## Sc3VO4Cl4 (Fmm2, orthorhombic)
SevenNet-l3i5 (machine-learned potential) results
remark: doubtful: it includes the strain energy of another functional's geometry
ΔE_mix vs. Pmmn ScOCl and Pmmn VOCl: 4.551 meV atom⁻¹